1. isolated Tc⁰–Cs⁰ atom pair, energetically most favorable electronic state identified: scalar-relativistic r2SCAN HOMO energy at 2.4 Å -2.75 eV, HOMO energy at 2.6 Å -2.30 eV
2. isolated K⁰–Lu⁰ atom pair, energetically most favorable electronic state identified: scalar-relativistic r2SCAN HOMO energy at 1.3 Å -2.69 eV, HOMO energy at 1.4 Å -2.43 eV, HOMO energy at 1.5 Å -2.61 eV, HOMO energy at 1.6 Å -2.52 eV, HOMO energy at 1.8 Å -2.19 eV, HOMO energy at 2 Å -2.21 eV
3. isolated Mg⁰–Br⁰ atom pair, energetically most favorable electronic state identified: scalar-relativistic r2SCAN HOMO energy at 0.2 Å -4.63 eV, HOMO energy at 0.25 Å -3.90 eV, HOMO energy at 0.3 Å -3.77 eV, HOMO energy at 0.35 Å -3.32 eV, HOMO energy at 0.4 Å -2.71 eV, HOMO energy at 0.45 Å -2.31 eV
4. isolated Sr⁰–Ru⁰ atom pair, energetically most favorable electronic state identified: scalar-relativistic r2SCAN HOMO energy at 0.3 Å -1.32 eV, HOMO energy at 0.35 Å -2.50 eV, HOMO energy at 0.45 Å -3.05 eV, HOMO energy at 0.5 Å -3.24 eV, HOMO energy at 0.6 Å -3.29 eV, HOMO energy at 0.7 Å -3.41 eV
5. isolated N⁰–Mg⁰ atom pair, energetically most favorable electronic state identified: scalar-relativistic r2SCAN HOMO energy at 0.07 Å -2.06 eV, HOMO energy at 0.1 Å -1.96 eV, HOMO energy at 0.125 Å -1.77 eV, HOMO energy at 0.15 Å -2.54 eV, HOMO energy at 0.2 Å -8.91 eV, HOMO energy at 0.25 Å -7.40 eV
6. an isolated pair of neutral Al and Re atoms, lowest electronic state found: scalar-relativistic r2SCAN HOMO energy at 0.25 Å -5.93 eV, HOMO energy at 0.3 Å -6.17 eV, HOMO energy at 0.35 Å -6.35 eV, HOMO energy at 0.4 Å -6.14 eV, HOMO energy at 0.45 Å -5.36 eV, HOMO energy at 0.5 Å -5.77 eV
7. isolated Br⁰–Rh⁰ atom pair, energetically most favorable electronic state identified: scalar-relativistic r2SCAN HOMO energy at 1.5 Å -5.46 eV, HOMO energy at 1.6 Å -5.40 eV, HOMO energy at 1.8 Å -5.26 eV, HOMO energy at 2 Å -5.13 eV, HOMO energy at 2.2 Å -5.40 eV
8. an isolated pair of neutral Li and B atoms, lowest electronic state found: scalar-relativistic r2SCAN HOMO energy at 0.25 Å -8.91 eV, HOMO energy at 0.3 Å -8.20 eV, HOMO energy at 0.35 Å -7.70 eV, HOMO energy at 0.4 Å -7.31 eV, HOMO energy at 0.45 Å -7.01 eV, HOMO energy at 0.5 Å -6.77 eV
9. isolated I⁰–Ta⁰ atom pair, energetically most favorable electronic state identified: scalar-relativistic r2SCAN HOMO energy at 1.5 Å -4.10 eV, HOMO energy at 1.6 Å -3.96 eV, HOMO energy at 1.8 Å -3.61 eV, HOMO energy at 2 Å -3.65 eV, HOMO energy at 2.2 Å -3.63 eV, HOMO energy at 2.4 Å -3.96 eV
10. an isolated pair of neutral Cl and V atoms, lowest electronic state found: scalar-relativistic r2SCAN HOMO energy at 1.8 Å -3.88 eV, HOMO energy at 2 Å -4.22 eV
11. isolated B⁰–Cd⁰ atom pair, energetically most favorable electronic state identified: scalar-relativistic r2SCAN HOMO energy at 0.9 Å -5.19 eV, HOMO energy at 1 Å -5.24 eV, HOMO energy at 1.1 Å -5.26 eV, HOMO energy at 1.2 Å -5.24 eV, HOMO energy at 1.3 Å -5.19 eV, HOMO energy at 1.4 Å -5.10 eV
12. isolated Sc⁰–Tc⁰ atom pair, energetically most favorable electronic state identified: scalar-relativistic r2SCAN HOMO energy at 2 Å -3.87 eV
13. isolated He⁰–Ge⁰ atom pair, energetically most favorable electronic state identified: scalar-relativistic r2SCAN HOMO energy at 0.3 Å -6.63 eV, HOMO energy at 0.35 Å -6.63 eV, HOMO energy at 0.4 Å -6.65 eV, HOMO energy at 0.45 Å -6.70 eV, HOMO energy at 0.5 Å -6.61 eV, HOMO energy at 0.6 Å -6.18 eV
14. isolated Br⁰–Re⁰ atom pair, energetically most favorable electronic state identified: scalar-relativistic r2SCAN HOMO energy at 0.8 Å -4.56 eV, HOMO energy at 0.9 Å -4.61 eV, HOMO energy at 1 Å -4.53 eV, HOMO energy at 1.1 Å -3.99 eV, HOMO energy at 1.2 Å -5.13 eV, HOMO energy at 1.3 Å -4.30 eV
15. isolated N⁰–Pd⁰ atom pair, energetically most favorable electronic state identified: scalar-relativistic r2SCAN HOMO energy at 0.15 Å -5.69 eV, HOMO energy at 0.2 Å -5.19 eV, HOMO energy at 0.25 Å -5.26 eV, HOMO energy at 0.3 Å -5.41 eV, HOMO energy at 0.35 Å -5.35 eV, HOMO energy at 0.4 Å -5.21 eV
16. isolated Cd⁰–W⁰ atom pair, energetically most favorable electronic state identified: scalar-relativistic r2SCAN HOMO energy at 0.9 Å -4.01 eV, HOMO energy at 1 Å -4.03 eV, HOMO energy at 1.1 Å -5.03 eV, HOMO energy at 1.2 Å -5.07 eV, HOMO energy at 1.3 Å -4.91 eV, HOMO energy at 1.4 Å -4.24 eV
17. an isolated pair of neutral As and La atoms, lowest electronic state found: scalar-relativistic r2SCAN HOMO energy at 2.2 Å -3.41 eV
18. isolated N⁰–Ge⁰ atom pair, energetically most favorable electronic state identified: scalar-relativistic r2SCAN HOMO energy at 0.125 Å -2.51 eV, HOMO energy at 0.15 Å -2.46 eV, HOMO energy at 0.2 Å -2.44 eV, HOMO energy at 0.25 Å -1.73 eV, HOMO energy at 0.3 Å -1.91 eV, HOMO energy at 0.35 Å -2.18 eV
19. isolated He⁰–Ag⁰ atom pair, energetically most favorable electronic state identified: scalar-relativistic r2SCAN HOMO energy at 2.2 Å -4.62 eV, HOMO energy at 2.4 Å -4.72 eV, HOMO energy at 2.6 Å -4.79 eV, HOMO energy at 2.8 Å -4.83 eV
20. an isolated pair of neutral Sn and Hg atoms, lowest electronic state found: scalar-relativistic r2SCAN HOMO energy at 2.6 Å -4.41 eV
21. isolated Li⁰–Hg⁰ atom pair, energetically most favorable electronic state identified: scalar-relativistic r2SCAN HOMO energy at 0.4 Å -4.40 eV, HOMO energy at 0.45 Å -4.34 eV, HOMO energy at 0.5 Å -4.33 eV, HOMO energy at 0.6 Å -4.32 eV, HOMO energy at 0.7 Å -4.22 eV, HOMO energy at 0.8 Å -3.98 eV
22. an isolated pair of neutral Pd and Re atoms, lowest electronic state found: scalar-relativistic r2SCAN HOMO energy at 0.9 Å -4.18 eV, HOMO energy at 1 Å -4.53 eV, HOMO energy at 1.1 Å -4.11 eV, HOMO energy at 1.2 Å -3.63 eV, HOMO energy at 1.3 Å -3.73 eV, HOMO energy at 1.4 Å -3.78 eV
23. isolated Ga⁰–Pt⁰ atom pair, energetically most favorable electronic state identified: scalar-relativistic r2SCAN HOMO energy at 1.4 Å -4.73 eV, HOMO energy at 1.5 Å -4.87 eV, HOMO energy at 1.6 Å -4.99 eV, HOMO energy at 1.8 Å -5.17 eV, HOMO energy at 2 Å -5.22 eV
24. isolated Ti⁰–As⁰ atom pair, energetically most favorable electronic state identified: scalar-relativistic r2SCAN HOMO energy at 1.2 Å -3.25 eV, HOMO energy at 1.3 Å -3.56 eV, HOMO energy at 1.4 Å -3.94 eV, HOMO energy at 1.5 Å -3.84 eV, HOMO energy at 1.6 Å -3.76 eV, HOMO energy at 1.8 Å -4.40 eV